DFT results

H/Ir(110) (single adatom) by RPBE (remark: not checked against measurements) -> adsorption energy from the free atom (negative if bound) -2.676 eV
a single Zr adatom on bare α-quartz SiO2(0001), closed by siloxane bridges by PBEsol (remark: the same calculation in r2SCAN+rVV10 missed its lab check on metal adatoms) -> adsorption energy from the free atom (negative if bound) -0.491 eV
a single Ni adatom on Cu(110) under 1.5% of biaxial tension by RPBE (remark: the same calculation in r2SCAN+rVV10 missed its lab check on metal adatoms; the adatom is metastable, as it's lower once it enters or rearranges the surface) -> adsorption energy from the free atom (negative if bound) -3.273 eV
Cr/Ta(110) (single adatom) by PBEsol (remark: the same calculation in r2SCAN+rVV10 missed its lab check on metal adatoms) -> adsorption energy from the free atom (negative if bound) -3.570 eV